Q: What does hybrid DFT (HSE06) give for W on Ga's site in wurtzite GaN (space group P63mc) (charge +1, 2 unpaired electrons) (remark: from a small supercell, whose images affect the defect strongly)?
A: The distance from W to N (the 3 nearest N) is 1.98 Å, the stretching force constant between W and N (the 3 nearest N) is 14.1 eV/Å², the distance from W to N (the 4th nearest N) is 2.03 Å and the stretching force constant between W and N (the 4th nearest N) is 11.8 eV/Å².